First-principles data

formula & symmetry & functional & orientationally averaged effective hole mass (harmonic average) [m_e] \\
\hline
BeZnS2 & Pmc2_1 & r2SCAN+SOC & 0.599 \\
calcium silicon nitride & I-42d & DFT (r2SCAN) & 1.318 \\